{"formula": "YLa₃O₆", "sg": "Ia3̄", "case": "substitutional magnesium on the lanthanum site (Mg_La)", "xc": "r2SCAN with HSE06 band edges", "emission width at 300 K (electron capture at charge 0) [eV]": 0.70}
{"formula": "ZrF4", "sg": "P21/c", "case": "O on F's site, site 4e at 0.01 0.04 0.71", "xc": "r2SCAN with HSE06 band edges", "emission width at 300 K (electron capture at charge 0) [eV]": 0.87}
{"formula": "Y4N2S3", "sg": "Pnnm", "case": "N vacancy", "xc": "r2SCAN with HSE06 band edges", "remark": "further charges may be stable", "emission width at 300 K (hole capture at charge +2) [eV]": 0.48}
{"formula": "Mg6TiO8", "sg": "Fm-3m", "case": "interstitial Ti", "xc": "r2SCAN with HSE06 band edges", "emission width at 300 K (hole capture at charge +3) [eV]": 0.96}